First-principles data

Zr2Ta7S (P4/nmm), no spin by PBE → calculated density 13.04 g/cm^3, cohesive energy (E_coh) 7.51 eV per atom, density of states at the Fermi energy 1.20 per eV per atom
Ca₄Fe₃CrO₈ (P4̄2m) by r²SCAN → calculated density 4.33 g/cm^3, energy relative to competing phases 113 meV per atom, cohesive energy (E_coh) 5.38 eV per atom, density of states at the Fermi energy 0.07 per eV per atom
RbClO₃ (R3m) by r²SCAN → calculated density 3.24 g/cm^3, energy relative to competing phases 97 meV per atom, cohesive energy (E_coh) 2.92 eV per atom; vs experiment: density 3.19 g/cm³ (298 K)
Yb₂ScTaO₆ (Fm3̄m) by r²SCAN → calculated density 8.65 g/cm^3, energy relative to competing phases 190 meV per atom, cohesive energy (E_coh) 6.61 eV per atom
LaPdAsO₆ (P312) by r2SCAN+rVV10 → calculated density 6.05 g/cm^3, energy relative to competing phases 44 meV per atom, cohesive energy (E_coh) 5.10 eV per atom
Cs3Cr4O12 (R3) by r²SCAN → calculated density 3.52 g/cm^3, energy relative to competing phases 13 meV per atom, cohesive energy (E_coh) 4.73 eV per atom
tetragonal BaTiO3 (P4mm) by PBE → calculated density 5.80 g/cm^3, energy relative to competing phases -23 meV per atom, cohesive energy (E_coh) 6.41 eV per atom; vs experiment: density 6 g/cm³ (perovskite, approximate)
CsRh₃PbSe₂ (R3̄m) by r²SCAN → calculated density 6.90 g/cm^3, cohesive energy (E_coh) 3.95 eV per atom, density of states at the Fermi energy 0.69 per eV per atom
Sc2Mg5Pt5Sn3 (C2) by PBE → calculated density 7.91 g/cm^3, energy relative to competing phases 72 meV per atom, cohesive energy (E_coh) 4.27 eV per atom, density of states at the Fermi energy 0.55 per eV per atom
SrTc₂N₄ (Cmm2) by r²SCAN → calculated density 6.41 g/cm^3, energy relative to competing phases -148 meV per atom, cohesive energy (E_coh) 5.37 eV per atom
Ag₂Cu₇O₈ (Cmm2) by r²SCAN → calculated density 6.75 g/cm^3, energy relative to competing phases 50 meV per atom, cohesive energy (E_coh) 3.89 eV per atom
ThAlGe (I4₁md) by r²SCAN → calculated density 8.16 g/cm^3, energy relative to competing phases 20 meV per atom, cohesive energy (E_coh) 5.07 eV per atom, density of states at the Fermi energy 0.76 per eV per atom
Ba₃Ho₄O₉ (R32) by r²SCAN → calculated density 7.51 g/cm^3, energy relative to competing phases 15 meV per atom
rhombohedral NaAsF6 (R-3) by r²SCAN → calculated density 3.24 g/cm^3, energy relative to competing phases -184 meV per atom, cohesive energy (E_coh) 3.74 eV per atom
cubic KTaO₃ by r²SCAN → calculated density 7.01 g/cm^3, energy relative to competing phases -87 meV per atom, cohesive energy (E_coh) 6.37 eV per atom; vs experiment: density 7.012 g/cm³ (cubic perovskite)
LaHfSbO₆ (P6₃22) by r²SCAN → calculated density 6.81 g/cm^3, energy relative to competing phases 43 meV per atom, cohesive energy (E_coh) 6.27 eV per atom
NaCa3S2Br3 (P3m1) by r2SCAN+rVV10 → calculated density 2.97 g/cm^3, energy relative to competing phases 94 meV per atom, cohesive energy (E_coh) 4.22 eV per atom
PaCl₄F (P1̄) by r2SCAN+rVV10 → calculated density 4.02 g/cm^3, energy relative to competing phases 0 meV per atom, cohesive energy (E_coh) 4.70 eV per atom
PrHfAs (P4/nmm) by r2SCAN+rVV10 → calculated density 9.25 g/cm^3, energy relative to competing phases 137 meV per atom, density of states at the Fermi energy 0.62 per eV per atom
PbBiO₂Br (P4/mmm) by r2SCAN+rVV10 → calculated density 8.68 g/cm^3, cohesive energy (E_coh) 3.93 eV per atom
CsPbI₃ (R3̄) by r2SCAN+rVV10 → calculated density 4.80 g/cm^3, energy relative to competing phases 72 meV per atom, cohesive energy (E_coh) 2.77 eV per atom
SrMnIrO6 (P-31c) by r²SCAN → calculated density 5.99 g/cm^3, energy relative to competing phases -20 meV per atom, cohesive energy (E_coh) 5.04 eV per atom
Eu2ZnSb2 (Pmmn) by r²SCAN → calculated density 6.80 g/cm^3, energy relative to competing phases 7 meV per atom, cohesive energy (E_coh) 3.19 eV per atom, density of states at the Fermi energy 0.26 per eV per atom
NaLa(CO₃)₂ (Pmc2₁) by PBE → calculated density 3.78 g/cm^3, cohesive energy (E_coh) 6.13 eV per atom
CsLiAs2O6 (C2) by r²SCAN → calculated density 3.54 g/cm^3, cohesive energy (E_coh) 4.12 eV per atom
W8AlGe (P4mm) by PBE → calculated density 16.48 g/cm^3, energy relative to competing phases 17 meV per atom, cohesive energy (E_coh) 7.44 eV per atom, density of states at the Fermi energy 0.39 per eV per atom
K₄ZnS₃ (Cm) by r²SCAN → calculated density 2.16 g/cm^3
VMoF₆ (R3̄) by r2SCAN+U → calculated density 4.10 g/cm^3, energy relative to competing phases -4 meV per atom
natisite-type Na₂TiGeO₅ by r²SCAN → calculated density 3.61 g/cm^3, energy relative to competing phases -18 meV per atom, cohesive energy (E_coh) 5.21 eV per atom; vs experiment: density 3.56 g/cm³ (single crystal, X-ray density, X-ray diffraction)
half-Heusler LiZnAs (F4̄3m) by r²SCAN → calculated density 4.75 g/cm^3, energy relative to competing phases -123 meV per atom, cohesive energy (E_coh) 2.60 eV per atom; vs experiment: density 4.58 g/cm³ (zincblende)
Sr3SnSe4 (P4/mmm) by r2SCAN+rVV10 → calculated density 4.89 g/cm^3, energy relative to competing phases 23 meV per atom, cohesive energy (E_coh) 4.40 eV per atom
CoMnMoO₆ (P4₂nm) by r2SCAN+rVV10 → calculated density 5.64 g/cm^3, energy relative to competing phases 28 meV per atom, cohesive energy (E_coh) 5.42 eV per atom